DFT results

compound, symmetry, system, functional, half the trace of the surface stress tensor (tensile positive) [N/m]
wolframite-type manganese(II) molybdate(001), -, "outermost layer O, subsurface O and MnMo", r2SCAN+U, 0.0
monoclinic In2GeSe4(100), No. 12, "outermost layer half a layer of Ge, subsurface Se", r2SCAN+rVV10, 0.2
monoclinic La2Cu2P3(010), No. 12, "outermost layer La2Cu2P3, subsurface La2Cu2P3", r2SCAN, 0.5
monoclinic Cu2HgSiTe3Se(010), No. 8, "outermost layer CuTe, subsurface HgSiTeSe", r2SCAN+rVV10, 0.2
tetragonal DyCr2Si2(001), No. 139, "outermost layer half a layer of Dy, subsurface Si", r2SCAN, 0.8
tetragonal Mn2Au(101), No. 139, "outermost layer Mn, subsurface Au", r2SCAN, 1.2
YCu4Au, F-43m, "(100) surface, ending in half a plane of Au over 2 Cu", r2SCAN, 0.8
cubic ordered Sn0.5Ge0.5(110), No. 216, "outermost layer SnGe, subsurface SnGe", r2SCAN, 0.5